DFT results

[r2SCAN+rVV10] C6H12Cl2GeSe2 (space group Cmc21): stiffness coefficient c44 = 7.4 GPa, stiffness coefficient c55 = 4.7 GPa, stiffness coefficient c66 = 0.2 GPa
[r²SCAN] IrInSc2O8 (space group Cmmm): stiffness coefficient c11 = 380 GPa, stiffness coefficient c12 = 38.8 GPa, stiffness coefficient c13 = 140 GPa, stiffness coefficient c22 = 309 GPa, stiffness coefficient c23 = 118 GPa, stiffness coefficient c33 = 338 GPa